Computed values

Q: What does r2SCAN give for GaZn2O3F (P4_1, tetragonal)?
A: The volume is 10.9 Å^3/atom.

Task: estimate the r2SCAN+rVV10 result for ZnNa2Se2(010) (Ibam, orthorhombic).
Answer: VBM depth below vacuum 4.96 eV

Q: What does r2SCAN give for Li4Hg2Al2SiS9 (C2)?
A: The volume is 20.9 Å^3/atom.

Q: What does PBEsol give for perovskite-type Rh3YB?
A: The magnetic moment is 0.00 μB per atom.

Q: What does r2SCAN give for CuRu2S2Cl (I4/mmm)?
A: The magnetic moment is 0.00 μB per atom.

Task: estimate the HSE06 result for MoWO6 (P-6, hexagonal).
Answer: computed band-gap energy 4.03 eV

Q: What does r2SCAN give for GaCuPt2 (Pmmn, orthorhombic)?
A: The volume is 14.0 Å^3/atom.

Task: estimate the r2SCAN result for the (100) surface of TiW2Au (P42/mmc).
Answer: surface formation energy 2.69 J m-2

Q: What does r2SCAN give for D022 Ga3Hf?
A: The mass density is 9.59 g cm⁻³, the E_compound − E_competing phases is -37 meV/atom, the cohesive energy Ec is 4.13 eV per atom and the total density of states (TDOS) at EF is 0.24 per eV per atom.

Q: What does r2SCAN give for Ga2SnO4 (Ama2)?
A: The shear modulus is 24 GPa and the Young's modulus of elasticity is 64 GPa.

Task: estimate the r2SCAN result for Nb3Ni5O12 (R3, rhombohedral).
Answer: magnetic moment 0.25 μB per atom

Q: What does HSE06 give for Ca9Sc2O12 (P-3m1)?
A: The computed lowest direct bandgap is 5.45 eV, the mass density is 3.35 g cm⁻³ and the E_compound − E_competing phases is 24 meV/atom.